crystal, case, theory, remark, result
amorphous SiO2 with 4.1 F per nm², "N atom (bonded to 2 C and Hf; one of 3 alike) of intact adsorbed Hf(NEt2)4, coverage 0.69 per nm²", HSE06 ΔSCF on r2SCAN+rVV10 geometries, "not checked against measurements; one small patch, and a learned potential made the glass; the surface is metastable, as it has a lower form", core-level N 1s binding-energy shift (relative to N bonded to 2 C and Hf in gaseous Hf(NEt2)4) 0.63 eV
Si3N4/Al0.25Ga0.75N (polar faces), N atom (bonded to 2 Si at 1.72 to 1.77 Å and 1 Ga at 1.96 Å; 0.0 Å from the defect's centre; 1.3 Å into the amorphous Si3N4 from the interface at the metal face (0001) of Al0.25Ga0.75N) at an N dangling bond (backed by two Si and one Ga) (charge -1; 1.3 Å into the amorphous Si3N4 from the interface at the metal face (0001) of Al0.25Ga0.75N) in a stack, PBEsol ΔSCF on HSE06 geometries, atoms' shifts narrowly missed their lab check; one small model of the interface, core-level N 1s binding-energy shift (relative to the same atom without the defect) -1.93 eV; initial-state part of the N 1s shift (relative to the same atom without the defect) -1.72 eV; final-state (screening) part of the N 1s shift (relative to the same atom without the defect) -0.21 eV
bare Cu(100), "N atom (in H3N2; bonded to H and N, and to 2 Cu of the surface) of the adsorbed product of the step N2H4 → NHNH2* + H* (N2H4 dissociates at a bond to H), coverage 0.99 per nm²", r2SCAN ΔSCF on r2SCAN+rVV10 geometries, not checked against measurements; the product may have lower forms, "core-level N 1s binding-energy shift (relative to N bonded to 2 H and N in gaseous N2H4, after adding the adsorbate-free surface's work function) -2.66 eV; initial-state part of the N 1s shift (relative to N bonded to 2 H and N in gaseous N2H4, after adding the adsorbate-free surface's work function) 1.30 eV; final-state (screening) part of the N 1s shift (relative to N bonded to 2 H and N in gaseous N2H4, after adding the adsorbate-free surface's work function) -3.96 eV"
clean β-Si3N4(0001) surface, "N atom (bonded to 2 C and Hf) of intact adsorbed Hf(NEtMe)4, adsorbate coverage of 0.67 per nm²", r2SCAN ΔSCF on r2SCAN+rVV10 geometries, "not checked against measurements; the surface is metastable, as it has a lower form; partly dissociated, with a bond stretched by over 18%", core-level N 1s binding-energy shift (relative to N bonded to 2 C and Hf in gaseous Hf(NEtMe)4) 0.52 eV; initial-state part of the N 1s shift (relative to N bonded to 2 C and Hf in gaseous Hf(NEtMe)4) 1.54 eV; final-state (screening) part of the N 1s shift (relative to N bonded to 2 C and Hf in gaseous Hf(NEtMe)4) -1.02 eV